Computed values

Compound & Space group & Theory & Remark & Result \\
\hline
monoclinic barium tin germanide Ba$_2$Sn$_2$Ge & C2/m, no. 12 & DFT (r2SCAN) & - & L* value 74; a* coordinate in CIELAB color space 1; CIE 1976 b* coordinate -3; C*$_{ab}$ 3 \\
orthorhombic barium hafnium fluoride BaHfF$_6$ & Cmme, no. 67 & DFT (r2SCAN) & - & elastic modulus c$_{11}$ 166 GPa; elastic modulus c$_{12}$ 44.6 GPa; elastic modulus c$_{13}$ 15.2 GPa; elastic modulus c$_{22}$ 141 GPa; elastic modulus c$_{23}$ 88.6 GPa; elastic modulus c$_{33}$ 83.5 GPa \\
monoclinic calcium lanthanum iridium oxide Ca$_3$La$_2$Ir$_3$O$_{14}$ & C2/m, no. 12 & DFT (r2SCAN) & metallic, and in good metals electrons carry most of the heat & B/G ratio 2.01; speed of sound (longitudinal) 6.07 km s⁻¹; transverse acoustic velocity 3.32 km s⁻¹; Debye velocity 3.70 km s⁻¹; Debye temperature θ$_D$ 466 K; glass limit of κ$_{lat}$ 1.3 W/m·K \\
tetragonal Zr-Pt-Bi compound Zr$_2$Pt$_2$Bi & P4/mbm, no. 127 & DFT (r2SCAN) & - & reflectivity for light of wavelength 450 nm 54 %; reflectivity for light of wavelength 550 nm 59 %; reflectivity for light of wavelength 633 nm 60 %; reflectivity for light of wavelength 650 nm 60 % \\
orthorhombic CoPTe & Pca2$_1$, no. 29 & DFT (r2SCAN) & - & effective electron mass in the a direction 1.1 m0; effective mass of electrons along the crystallographic c axis 1.1 m0; electron effective mass along the b axis 2.0 m0 \\
RhBiAs & P21/c & DFT (r2SCAN) & - & interband ε$_2$ at 0.5 eV 21; interband ε$_2$ at 0.75 eV 23; interband ε$_2$ at 1 eV 24; interband ε$_2$ at 1.25 eV 25; interband ε$_2$ at 1.5 eV 23; interband ε$_2$ at 2 eV 27 \\
monoclinic thallium manganese scandium selenide Tl$_3$Mn$_2$ScSe$_6$ & C2/m, no. 12 & DFT (r2SCAN) & - & worst-axis resistivity scaling figure of merit ρ$_0$ × λ 60.9 ×10⁻¹⁶ Ω m²; spin polarisation of the current 52 % \\
monoclinic Al$_3$AsTe$_3$ & Cm, no. 8 & r2SCAN with spin–orbit coupling & - & electronic band gap at the r2SCAN+SOC level 0.83 eV \\
Th3Al2 & P4/mbm & DFT (r2SCAN) & - & avg. Bader charge (Th) 0.66 e; avg. Bader charge (Al) -0.98 e \\
monoclinic RbThSe$_2$F & P2$_1$/m, no. 11 & r2SCAN+rVV10 & - & electron effective mass m* 1.20 m0 \\
orthorhombic terbium iridium germanide TbIrGe & Pnma, no. 62 & DFT (r2SCAN) & metallic, and in good metals electrons carry most of the heat & B/G ratio 2.13; speed of sound (longitudinal) 4.34 km s⁻¹; transverse acoustic velocity 2.33 km s⁻¹; Debye velocity 2.60 km s⁻¹; Debye temperature θ$_D$ 292 K; glass limit of κ$_{lat}$ 0.71 W/m·K \\
orthorhombic sodium protactinium sulfide Na$_3$PaS$_4$ & Cmmm, no. 65 & DFT (r2SCAN) & - & avg. Bader charge (Na) 0.86 e; avg. Bader charge (Pa) 2.35 e; avg. Bader charge (S) -1.24 e \\
CaAu2In4 & Cmmm & DFT (r2SCAN) & - & N_3d(E$_F$) of Ca in states/(eV·Ca atom) 0.20; N_5d(E$_F$) of Au in states/(eV·Au atom) 0.060; N_5s(E$_F$) of In in states/(eV·In atom) 0.071; N_5p(E$_F$) of In in states/(eV·In atom) 0.28 \\
Ta5Ga & Cmmm & DFT (r2SCAN) & - & real part of the dielectric function at 633 nm -0.88; imaginary part of the dielectric function at 633 nm 26 \\
orthorhombic magnesium iron tin oxide MgFeSnO$_4$ & Imma, no. 74 & r2SCAN+U & - & avg. Bader charge (Mg) 1.75 e; avg. Bader charge (Fe) 1.45 e; avg. Bader charge (Sn) 2.52 e; avg. Bader charge (O) -1.43 e \\
Li4RhIrGa2 & P-4m2 & DFT (r2SCAN) & - & plasma frequency ω$_p$ 5.91 eV; rms Fermi velocity ⟨v_F²⟩^(1/2) 7.78 ×10⁵ m/s; λ × ρ$_0$ 11.4 ×10⁻¹⁶ Ω m²; minimum plasma energy ħω_p 5.71 eV; largest intraband plasma frequency 6.00 eV; resistivity × MFP along the best axis 10.8 ×10⁻¹⁶ Ω m² \\
K3Ag2PdBr9 & P-3m1 & r2SCAN+rVV10 & - & atomic volume 29.2 Å³/atom \\
tetragonal Y-Zr-Ru compound YZr$_2$Ru$_3$ & P4/mmm, no. 123 & DFT (r2SCAN) & - & interband ε$_2$ at 0.5 eV 30; interband ε$_2$ at 0.75 eV 16; interband ε$_2$ at 1 eV 17; interband ε$_2$ at 1.25 eV 25; interband ε$_2$ at 1.5 eV 27; interband ε$_2$ at 2 eV 19 \\
tetragonal iron nickel arsenide FeNi$_{14}$As & P4/mmm, no. 123 & DFT (r2SCAN) & - & iron 3d occupation number per atom 6.6; barycentre of the filled part of the Fe 3d band referenced to the Fermi energy -3.62 eV; nickel 3d occupation number per atom 8.8; barycentre of the filled part of the Ni 3d band referenced to the Fermi energy -2.33 eV; arsenic 4s occupation number per atom 1.7; barycentre of the filled part of the As 4s band referenced to the Fermi energy -12.82 eV \\
monoclinic C$_{11}$H$_{12}$O$_5$ & Cc, no. 9 & r2SCAN+rVV10 & - & formation energy per atom -0.33 eV per atom \\
orthorhombic Ca-La-Pt compound Ca$_5$LaPt$_6$ & Cmmm, no. 65 & DFT (r2SCAN) & - & mean atoms-in-molecules (AIM) basin volume for Ca 12.7 Å3; mean atoms-in-molecules (AIM) basin volume for La 19.5 Å3; mean atoms-in-molecules (AIM) basin volume for Pt 29.2 Å3 \\
Ru2ZrIn & P4/mmm & DFT (r2SCAN) & - & L* value 75; a* coordinate in CIELAB color space -2; CIE 1976 b* coordinate 0.00; C*$_{ab}$ 2 \\
orthorhombic yttrium manganese oxide Y$_3$MnO$_7$ & C222$_1$, no. 20 & hybrid DFT (HSE06) & - & computed bandgap energy 1.62 eV \\
cubic calcium uranium fluoride CaUF$_6$ & Fm-3m, no. 225 & r2SCAN+U & - & local magnetic moment on U 1.67 μ_B \\